Simulation summary

Task: estimate the r2SCAN + one-dimensional multiphonon theory with HSE06 coupling result for the Au–N complex (AuSi–NSi) in diamond cubic elemental silicon (net spin 2 μB at charge 0 and 1 μB at charge -1) (remark: the spin is unsure; from an extrapolated curve; such values missed their lab check badly, and real capture can be far faster).
Answer: direct multiphonon capture cross-section at 300 K (electron capture at charge 0) 3.3e-17 cm²

Task: estimate the DD-PBE0 on HSE06 geometries result for the N–Sn complex (NC–SnC) in carbon (Fd-3m) (charge 0, spin 1/2, about Cs symmetry, nucleus: Sn with 1 N at 1.85 Å and 3 C at 1.88 to 1.92 Å, part of the defect, 2.61 Å from the atom with the most spin) (remark: the isotropic part lacks core polarization).
Answer: isotropic ¹¹⁹Sn hyperfine coupling a 73.5 MHz and axial ¹¹⁹Sn hyperfine coupling b (A∥ = a + 2b) 6.94 MHz

Task: estimate the DD-PBE0 on r2SCAN geometries result for an extra Fe atom in hydrogenated amorphous silicon carbonitride (SiCN:H) with 39% H (mean over cells' lowest sites) (remark: not checked against measurements; the glass is a bond-switching model; charge or spin leaves the guest in some cells; an electronic state is unsure; this method may prefer other sites; inside a band).
Answer: transition level above valence band (+3/+2) -0.61 eV

Q: What does ωB97X-D3(BJ) give for the transition state of the gas-phase reaction Hf(CH3O)3Cp + SiH(OSiH3)3 → HfH(CH3O)2Cp + Si(OCH3)(OSiH3)3 (singlet path, step 1 of 2; second reactant: a molecular model of a hydride; surface modeled: silica)?
A: The magnitude of the imaginary frequency is 50 cm-1 and the total Hirshfeld charge on the first reactant's atoms is 0.09 e.

Q: What does ωB97M-V/SMD//B3LYP-D4 with 12 explicit outer waters give for the aqueous reduction reaction [TeO2F(OH)3]²⁻ + 2 H⁺ + 2 e⁻ ⟶ [TeO2F(OH)]²⁻ + 2 H2O (remark: the method's mean absolute error on like measurements is 0.19 V)?
A: The standard reduction potential vs SHE is 1.02 V.

Q: What does DFT-HSE06 give for a vacancy on the C site near the SiO2-on-4H-SiC(1-100) interface (0.2 Å into the 4H-SiC from interface 2, at a site bonded to 1 O + 3 Si, Fermi level at the VBM of 4H-SiC, against graphite) (remark: one site in one model; the defect moves or rebonds away from this site; includes a wider rearrangement of the stack; not checked against measurements)?
A: The formation energy (charge +1) is -2.40 eV, the formation energy (charge 0) is -2.31 eV, the formation energy (charge -1) is 1.75 eV and the formation energy (charge -2) is 5.38 eV.

Task: estimate the DFT-r2SCAN result for hydrogen interstitial (H_i) in low-density amorphous InGaZnO4, density 5.53 g/cc (remark: a learned potential made the glass; not checked against measurements; in r2SCAN it would probably ionise first at some sites).
Answer: standard deviation over sites of the lowest single-hop barrier (charge -1, H moves among the metals) 0.32 eV

Q: What does PBE0-D3(BJ)//ωB97X-D3(BJ) give for the gas-phase conversion of Ti(OH)Br3 to Ti(OH)2Br2 via protonolysis by H2O with release of HBr (remark: the same calculation in ωB97M-V missed its lab check on transition metals' reaction enthalpies)?
A: The reaction enthalpy at 298 K is 17.2 kJ/mol.

Task: estimate the ωB97X-D3(BJ) result for gaseous Co(CF3)(CO)3 (name: tricarbonyl(trifluoromethyl)cobalt) (remark: a ground state's spin is unsure).
Answer: shortest Co-C distance (center to ligand) 1.805 Å, longest Co-C distance (center to ligand) 1.967 Å, smallest C-Co-C angle 87 degrees and largest C-Co-C angle 175 degrees

Task: estimate the HSE06-D3(BJ) on r2SCAN+rVV10 geometries result for a heterobilayer of Bi2Se3 stacked on polar α-In2Se3 (1×1 on 1×1 cells, the polar layer strained to fit, the polar layer's dipole towards Bi2Se3, which lies on its fourfold side) (remark: not checked against measurements).
Answer: electrostatic potential step (vacuum above minus below) 1.342 V

Q: What does rev-vdW-DF2 give for CH3CH(CH3)CH(CH3)CH3 adsorbed on the Al/Ru termination of RuAl(110) (remark: this method missed its lab check)?
A: The adsorption energy (negative if bound) is -0.78 eV and the formation energy (against CH4(g) and H2(g)) is 2.39 eV.

Q: What does r2SCAN+rVV10 with HSE06 band edges give for O on the Te site (OTe) in tellurobismuthite (dibismuth tritelluride) (on the 6c site with 3 Bi + 2 Te neighbours at a mean 3.36 Å, with the pure elements as reservoirs) (remark: not checked against measurements)?
A: The formation energy with Fermi level in mid gap is -0.54 eV and the most stable charge with Fermi level in mid gap is 0.00 e.

Task: estimate the r2SCAN ΔSCF on r2SCAN+rVV10 geometries result for a Zn atom (in C2H5Zn; bonded to C, and to 2 O of the surface) of the adsorbed product of the step ZnEt2 → ZnEt* + Et* on clean rutile TiO2(110) (coverage 0.87 per nm²) (remark: its lab check passed, but had no case like this; its calibration, in a metal, may not carry over; the product may have lower forms).
Answer: core-level Zn 2p3/2 binding energy (from the vacuum level of the adsorbate-free surface, calibrated to one measured line) 1027.72 eV

Q: What does DFT-r2SCAN give for a Zn atom (bonded to 4 O at 1.96 to 2.06 Å) (the 2nd highest in coupling of 3 such) in amorphous Ga-Zn-O with Ga:Zn = 1:5 (defect-free, quenched sample 4) (remark: such values missed their lab check; a learned potential made the glass)?
A: The quadrupole coupling C_Q of ⁶⁷Zn is 19.9 MHz and the field-gradient asymmetry η is 0.29.

Q: What does RPBE on rescaled r2SCAN geometries give for an unsupported nanowire of diameter 0.76 nm with its axis along [100], made of hafnium(III) nitride (Fm-3m) (18 atoms per repeat, as Hf9N9, 300 K, current along the wire) (remark: not checked against measurements)?
A: The ballistic conductance (Fermi level shifted by -0.2 eV) is 5.05 G₀, the ballistic conductance (Fermi level shifted by -0.1 eV) is 5.70 G₀, the ballistic conductance (Fermi level shifted by +0.1 eV) is 8.08 G₀ and the ballistic conductance (Fermi level shifted by +0.2 eV) is 9.40 G₀.

Q: What does DFT (LDA) give for 2D Si2STe (SnS prototype), top Si+S, bottom Si+Te (in a form that is relaxed from a start with the two planes slid opposite ways, and the metals close together between the chalcogens, on the polar form's lattice) (remark: not checked against measurements; the gap closes away from the polar form, so it's sensitive to the k-mesh; the gap closes, so it's sensitive to the k-mesh)?
A: The energy relative to the polar form is -757.17 meV per 4-atom cell.

Q: What does r2SCAN molecular dynamics give for one impact of a neutral 25 eV Xe atom on monolayer WSe2 (incident along the normal, on a line that passes 0.51 Å from Se at the top and 1.48 Å from W 1.7 Å below the top, slab at 0 K, depths below the host's highest atom, negative above it) (remark: one trajectory, not a mean)?
A: The distance from the projectile to its nearest atom (at 75.3 fs) is 2.62 Å, the distance from the projectile to its nearest atom (at 119.7 fs) is 2.93 Å, the distance from the projectile to its nearest atom (at 161.7 fs) is 3.29 Å, the distance from the projectile to its nearest atom (at 203.7 fs) is 3.87 Å and the distance from the projectile to its nearest atom (at 239.7 fs) is 4.55 Å.

Task: estimate the transition-state theory on rev-vdW-DF2 with r2SCAN+rVV10's prefactor result for atomic Mg on a single ZrS2 sheet (1T polytype, isolated adatom) (remark: the same calculation in r2SCAN+rVV10 missed its lab check on barriers).
Answer: rate per path of hopping in the easiest direction (25 °C) 1100 s⁻¹, rate per path of hopping in the easiest direction (100 °C) 97000 s⁻¹, rate per path of hopping in the easiest direction (250 °C) 1.7e+07 s⁻¹ and rate per path of hopping in the easiest direction (400 °C) 2.9e+08 s⁻¹

Q: What does PW6B95-D3(BJ)//ωB97X-D3(BJ) give for the product complex of the gas-phase abstraction Sc(N(CH3)2)3 + NH2 → Sc(CH3NCH2)(N(CH3)2)2 + NH3 (doublet) (remark: not checked against measurements)?
A: The enthalpy at 298 K relative to the separated reactants is -199.9 kJ/mol.

Task: estimate the DFT-PBEsol result for the band of the skeletal bend at Si bonded to two C, N and O (mixed with the skeletal bend at Hf bonded to N and six O; the lower in wavenumber of 2 such; one mode per cell) at the reacting site after the step SiMe2(NMe2)2 → SiMe2(NMe2)* + NMe2* on bare monoclinic HfO2(-111) (1.3 nm² cell) (remark: not checked against measurements; the product may have lower forms; less sure, as it couples to atoms that were held; rough, from few k-points).
Answer: infrared intensity (per cell, summed over both in-plane directions) 59 km/mol

Task: estimate the r2SCAN on HSE06 geometries result for the Sr–H complex (Sr_{La}–H_{i}) in hexagonal lanthanum sesquioxide (P-3m1) (charge -1, spin 1/2, about Cs symmetry, nucleus: La with 7 O at 2.32 to 2.81 Å, 4.76 Å from the atom with the most spin) (remark: this charge is never the stable one).
Answer: net spin on the atom (in its Voronoi cell) 0.004 electrons

Q: What does RPBE give for an isolated Zn adatom on Ni(100)?
A: The distance to the nearest Ni atom (at its lowest site) is 2.48 Å, the height above the clean surface's outermost atom (at its lowest site) is 1.72 Å, the Bader charge (at its lowest site) is 0.19 e and the magnitude of its Hirshfeld spin moment (at its lowest site) is 0.04 μB.

Task: estimate the DFT-HSE06 result for an interstitial Ta atom (Ta_{i}) in ordered Ga0.5Al0.5Sb (P-4m2) (an ordered alloy) (remark: a lower state may be missing; this method missed its lab check on levels).
Answer: emission width at 300 K (electron capture at charge +2) 0.18 eV

Task: estimate the RPBE on rescaled rev-vdW-DF2 geometries result for Nb in place of one Si atom 4.6 Å below the Si/Ti-terminated C54-TiSi2(131) surface (axes a < b < c) (remark: the same calculation in rev-vdW-DF2 missed its lab check on pure metals).
Answer: substitution energy (Nb taken from solid Nb, Si returned to solid Si) 1.42 eV